When single Sr atom on freestanding 1H-WS2 monolayer with two adjacent S vacancies in the top S layer (adsorbed from above) is calculated with r2SCAN+rVV10, the Bader charge of Sr is 1.50 e, the Hirshfeld moment of Sr is 0.00 μB, the net spin moment is 0.0 μB, the shortest Sr-S distance is 3.03 Å and the shortest Sr-W distance is 3.25 Å.